Calculated properties

Within r2SCAN, a (100)-oriented slab of Ba3AuAg3 (slab thickness of about 11 Å, indexed in the ordered cell, Ag atoms nearest the surface replaced with Zn) is found to have a vacuum work function of 2.36 eV.